{"compound": "ZrN(100) + 19.1 S/nm² (adsorbed on the bare surface)", "system": "0.84 nm² cell", "method": "r²SCAN+rVV10", "remark": "a rebuilt layer, which a real surface needn't reach; from a provisional projection; the slab may be too thin", "mean ICOHP of the intact back bonds to Zr before the modification (surface N bonded to 1 S of the added atoms) [eV]": -3.24, "mean ICOHP of the intact back bonds to Zr after the modification (surface N bonded to 1 S of the added atoms) [eV]": -3.82}